* NaCl-type CdS, -0.5% biaxial strain in the (110) plane: HSE density 5.951 g/cm³, mean distance to the nearest neighbour 2.713 Å, shortest distance from S to its first shell of neighbours 2.713 Å, longest distance from S to its first shell of neighbours 2.726 Å, strain normal to the (110) plane 0.434 % [experimental value: unstrained CdS (wurtzite, zincblende): density = 4.82 g/cm³ (300 K)]